First-principles data

| crystal | space group | system | method | remark | result |
|---|---|---|---|---|---|
| V-Al-Sn compound V12AlSn3 | #47 | - | GGA-PBE | - | volume per atom 15.0 A^3/atom |
| ordered Hf0.5Ti0.5Se5 | - | freestanding sheet | DFT-LDA | - | work function φ 4.96 eV |
| Ag-Ga compound Ag3Ga4 | #139 | - | DFT-LDA | doubtful: it includes the strain energy of another functional's geometry | enthalpy of formation 0.03 eV/atom |
| ordered HfS0.5SeTe0.5 | #156 | under 1.5 GPa | r2SCAN+rVV10 | - | DOS within ~0.2 eV of EF 0.174 states/eV per atom |